Ag1 Ga5 S8 (P-42m) by r2SCAN meta-GGA → lattice thermal conductivity along c at 300 K by the Boltzmann equation in r2SCAN 1.36 W/(m K)
Ca1 Ce1 La2 N4 (C2/m), temperature: 300 by r2SCAN meta-GGA → lattice thermal conductivity along c at 300 K by the Boltzmann equation in r2SCAN 2.00 W/(m K)
Ca1 K1 S3 Si1 (C2/m), temperature: 300 by r2SCAN meta-GGA → lattice thermal conductivity along c at 300 K by the Boltzmann equation in r2SCAN 1.54 W/(m K)
Pd1 Pt2 S3 (P42/mmc), temperature: 300 by r2SCAN meta-GGA → lattice thermal conductivity along c at 300 K by the Boltzmann equation in r2SCAN 24.72 W/(m K)
Cd1 Cs2 Sn1 Te4 (I-42m), temperature: 300 by r2SCAN+rVV10 → lattice thermal conductivity along c at 300 K by the Boltzmann equation in r2SCAN 1.37 W/(m K)
zinc silicon arsenide (ZnSiAs2) (P-4m2), temperature: 300 by r2SCAN+rVV10 → lattice thermal conductivity along c at 300 K by the Boltzmann equation in r2SCAN 23.49 W/(m K); vs observed: ZnSiAs2 (I-42d): thermal conductivity = 14 W/(m K) (298 K)
Si31C33 (P-43m), temperature: 300 by r2SCAN meta-GGA → lattice thermal conductivity along c at 300 K by the Boltzmann equation in r2SCAN 267.16 W/(m K)
Be4 Cd1 Te5 (I-4m2), temperature: 300 by r2SCAN+rVV10 → lattice thermal conductivity along c at 300 K by the Boltzmann equation in r2SCAN 5.25 W/(m K)
CuAu-ordered GaAlN2 (P-4m2), temperature: 300, grain: 20 by r2SCAN meta-GGA → lattice thermal conductivity along c at 300 K by the Boltzmann equation in r2SCAN 118.52 W/(m K)
tetragonal lead tungstate, temperature: 300 by r2SCAN meta-GGA → lattice thermal conductivity along c at 300 K by the Boltzmann equation in r2SCAN 1.37 W/(m K)
Ga2 Mg1 P4 Si1 (I-42m), temperature: 300 by r2SCAN+rVV10 → lattice thermal conductivity along c at 300 K by the Boltzmann equation in r2SCAN 27.20 W/(m K)
yttrium tungstate (Y2W3O12) (P-1), temperature: 300 by r2SCAN meta-GGA → lattice thermal conductivity along c at 300 K by the Boltzmann equation in r2SCAN 1.40 W/(m K)
CsAg3S2 (P-3m1), temperature: 300 by r2SCAN meta-GGA → lattice thermal conductivity along c at 300 K by the Boltzmann equation in r2SCAN 0.35 W/(m K)
Au1 O2 Sc1 (R-3m), temperature: 300 by r2SCAN meta-GGA → lattice thermal conductivity along c at 300 K by the Boltzmann equation in r2SCAN 22.25 W/(m K)
Ga1 Ge1 N3 Zn1 (Cm), temperature: 300, grain: 20 by r2SCAN meta-GGA → lattice thermal conductivity along c at 300 K by the Boltzmann equation in r2SCAN 67.88 W/(m K)
O8 P1 V1 Y2 (I-4m2), temperature: 300 by r2SCAN meta-GGA → lattice thermal conductivity along c at 300 K by the Boltzmann equation in r2SCAN 11.36 W/(m K)
Ti2Ta2O9 (Pmmn), temperature: 300 by r2SCAN meta-GGA → lattice thermal conductivity along c at 300 K by the Boltzmann equation in r2SCAN 5.19 W/(m K)
Ag2MgSiTe4 (I-42m), temperature: 300 by r2SCAN meta-GGA → lattice thermal conductivity along c at 300 K by the Boltzmann equation in r2SCAN 0.91 W/(m K)
Lu3 O12 Tm5 (R-3), temperature: 300 by r2SCAN meta-GGA → lattice thermal conductivity along c at 300 K by the Boltzmann equation in r2SCAN 13.89 W/(m K)
Al1 Ir1 O6 Te1 (P42nm), temperature: 300 by r2SCAN meta-GGA → lattice thermal conductivity along c at 300 K by the Boltzmann equation in r2SCAN 33.82 W/(m K)
Co2 Ge1 Na2 O6 (C2/m), temperature: 300 by r2SCAN meta-GGA → lattice thermal conductivity along c at 300 K by the Boltzmann equation in r2SCAN 6.21 W/(m K)
wakefieldite (yttrium orthovanadate), temperature: 300 by r2SCAN meta-GGA → lattice thermal conductivity along c at 300 K by the Boltzmann equation in r2SCAN 11.40 W/(m K), ratio of the lattice thermal conductivity to the linear expansion at 300 K in r2SCAN 2.60 MW/m; vs observed: thermal conductivity = 9.5 W/(m K) (single crystal, along c, undoped, approximate literature average)
Ge1 Hf1 Pd1 (F-43m), temperature: 300 by r2SCAN meta-GGA → lattice thermal conductivity along c at 300 K by the Boltzmann equation in r2SCAN 18.76 W/(m K)
ZnGa2SiSb4 (I-4), temperature: 300 by r2SCAN+rVV10 → lattice thermal conductivity along c at 300 K by the Boltzmann equation in r2SCAN 21.80 W/(m K)
Bi1 Cs3 Sb1 Y1 (Pbcm), temperature: 300 by r2SCAN meta-GGA → lattice thermal conductivity along c at 300 K by the Boltzmann equation in r2SCAN 0.52 W/(m K)
Cu2 Hg1 Se4 Si1 (I-42m), temperature: 300 by r2SCAN meta-GGA → lattice thermal conductivity along c at 300 K by the Boltzmann equation in r2SCAN 1.16 W/(m K)
Ra2SiSb4 (I-42d), temperature: 300 by r2SCAN meta-GGA → lattice thermal conductivity along c at 300 K by the Boltzmann equation in r2SCAN 0.49 W/(m K)
tantalum borate (TaBO4) (I41/amd), temperature: 300, grain: 1000 by r2SCAN meta-GGA → lattice thermal conductivity along c at 300 K by the Boltzmann equation in r2SCAN 51.95 W/(m K)
S1 Sn2 Te1 (Pmn21), temperature: 300 by r2SCAN+rVV10 → lattice thermal conductivity along c at 300 K by the Boltzmann equation in r2SCAN 1.04 W/(m K)
K2Na2BeP2 (C2/m), temperature: 300 by r2SCAN meta-GGA → lattice thermal conductivity along c at 300 K by the Boltzmann equation in r2SCAN 1.85 W/(m K)
magnesium nitride (Mg3N2) (Pbcn), temperature: 300 by r2SCAN meta-GGA → lattice thermal conductivity along c at 300 K by the Boltzmann equation in r2SCAN 10.57 W/(m K)
B1 Li1 Te2 (I-42d), temperature: 300 by r2SCAN+rVV10 → lattice thermal conductivity along c at 300 K by the Boltzmann equation in r2SCAN 7.70 W/(m K)